Compound  Theory  W_sep [J/m²]  Shortest film–substrate distance [Å]  Dipole-induced potential shift at the interface [eV]
tetragonal CaMoO4(112)/hexagonal CdSe(10-10), fit 2  r²SCAN+rVV10  0.607  2.31  -0.141